HSE06 gives V_Ge near the Al$_2$O$_3$/Ge(001) interface (0.6 Å into the Ge from interface 1, the upper (001) face of Ge against Al2O3, at a site bonded to 2 Ge + 2 O, Fermi level at the VBM of Ge, against Ge) (remark: one site in one model; includes a wider rearrangement of the stack; the carrier is trapped on other atoms nearby; its rebonding leaves an atom further out short of a bond; not converged with the cell's size; not checked against measurements) a formation energy of the defect with charge q = -1 of 1.89 eV.
optB86b-vdW gives a Janus WSSe homobilayer with atomic sequence Se-W-S-S-W-Se and stacking sequence AbA BcB from bottom to top (layers pressed together at 1 GPa, registry given from bottom to top, anions as capital letters) (remark: not checked against measurements) an electrostatic potential difference (vacuum above minus vacuum below) of -85.7 mV, an interlayer shear phonon frequency with the layers treated as rigid of 19.0 cm⁻¹, a wavenumber of the rigid-layer breathing mode of 32.7 cm⁻¹, a K-point splitting of the top two valence bands of 92 meV and a difference in mean electrostatic potential at the atomic sites (upper layer minus lower) of -84.7 mV.
r2SCAN+rVV10 gives polar orthorhombic (Pca21) HfO$_2$ with S on 3.12% of the anion sites (uniform switching with interconversion of polar and spacer layers, Hf$_{32}$O$_{62}$S$_2$ supercell, no external stress) (remark: this method missed its lab check; real films switch at far lower fields) a theoretical intrinsic coercivity from the steepest slope of the polarization-reversal path, forward of 16.2 MV/cm and an intrinsic E$_c$ from the steepest slope of the path (backward) of 14.9 MV/cm.
rev-vdW-DF2 gives the reaction CH3CH(CH3)OH* → CH3CH(CH2)OH* + H* on Ru(0001) precovered with 1.3 dmbd per nm² (1.59 nm² cell, dmbd: 2,3-dimethylbutadiene) (remark: this method missed its lab check on clean surfaces' barriers; the clean surface's cell may differ in width) a change in transition-state energy from the clean surface, with both energies relative to the gas of 0.27 eV.